Simulation summary

When Rh2AgNi (I4/mmm, No. 139) is calculated with DFT (PBEsol), the longitudinal sound speed in the polycrystalline material is 5.238 km s⁻¹, the polycrystalline shear wave velocity is 2.578 km s⁻¹ and the Debye temperature from elastic wave velocities is 361.3 K. When L21 AlNi2Zr is calculated with DFT (LDA), the density of electronic states g(E) within roughly 0.2 eV on either side of the Fermi level is 0.782 states/eV per atom and the average Fermi velocity is 3.416 10⁵ m/s. When Zn2MgS2Te (P3m1, No. 156) is calculated with DFT (PBEsol), the calculated E_gap is 0.46 eV. We ran DFT (r2SCAN) on α-Zr (P63/mmc, No. 194) (+2.4% uniaxial deformation along [11-20], cell otherwise fixed) and found that its calculated E_gap is 0.00 eV. In the lab, unstrained Zr (hexagonal, P63/mmc) shows a band gap of 0 eV (a metal, no gap).